Compound; Space group; Theory; Hole eff. mass (directional harmonic avg.) [m_0]
C₁₈H₁₀Te₂; P2₁/c; r2SCAN+D3(BJ); 2.340